Simulation summary

According to PET-OMat-S+D3(BJ) (machine-learned potential), Ga3AlPAs3 [P3m1] (biaxially strained by +2% in the (0001) plane) has a lowest ω_opt(Γ) (< 0 if imaginary) of 48.41 1/cm. According to PBEsol, CaAg2Ge2 [I4/mmm] (uniaxial strain ∥ [110]: -1%) has a lowest ω_opt(Γ) (< 0 if imaginary) of 63.87 1/cm. According to HSE06, Ga2AlAs3 [P3m1] (biaxially strained by +1.2% in the (0001) plane) has a lowest ω_opt(Γ) (< 0 if imaginary) of 40.92 1/cm. At the PBEsol level, NiGaSn [F-43m] shows a lowest ω_opt(Γ) (< 0 if imaginary) of 152.2 1/cm, a λep of 0.337 and an electron mean free path at room temperature of 14.12 nm. At the HSE06 level, PbCl2 [P2_1/m] (biaxially strained by +0.5% in the (100) plane) shows a lowest ω_opt(Γ) (< 0 if imaginary) of 34.36 1/cm. According to PBEsol, PdSn [P6_3/mmc] has a lowest ω_opt(Γ) (< 0 if imaginary) of 110.3 1/cm. According to HISS, RhAu [I41/amd] (on the lattice of RhPt) has a lowest ω_opt(Γ) (< 0 if imaginary) of 160.8 1/cm. According to PET-OMAD-S (machine-learned potential), CaAl2Cu4 [I4/mmm] has a lowest ω_opt(Γ) (< 0 if imaginary) of 94.16 1/cm. At the rVV10 level, ScSb3Se2Te4 [R3m] shows a lowest ω_opt(Γ) (< 0 if imaginary) of 19.68 1/cm. At the PBEsol level, LaCo2SiAs [I4mm] shows a lowest ω_opt(Γ) (< 0 if imaginary) of 139.6 1/cm. At the r2SCAN level, Mg4SSe2Te [P-4m2] shows a lowest ω_opt(Γ) (< 0 if imaginary) of 54.32 1/cm, a mean phonon thermal conductivity κph at a temperature of 300 K of 10.70 W m⁻¹ K⁻¹, a basal-plane (⊥ c) lattice thermal conductivity at room temperature of 12.54 W m⁻¹ K⁻¹, a c-axis lattice thermal conductivity at room temperature of 7.020 W m⁻¹ K⁻¹ and a Tr(κL)/3 at room temperature with zero isotopic mass variance of 11.32 W m⁻¹ K⁻¹. At the r2SCAN+D3(BJ) level, SrCaBi4O8 [Cm] (biaxially strained by +1.2% in the (100) plane) shows a lowest ω_opt(Γ) (< 0 if imaginary) of 33.15 1/cm.